Simulation summary

Ge dangling bond backed by two Si and one Ge near the interface of SiO2 on relaxed Si0.25Ge0.75(001), 0.9 Å into the Si0.25Ge0.75 from interface 1, total charge 0, reaction: Ge• + HCl → Ge-Cl + H; DFT (r2SCAN) (remark: one path at one site in one model; not checked against measurements); reaction energy at infinite separation of reactants and products 1.03 eV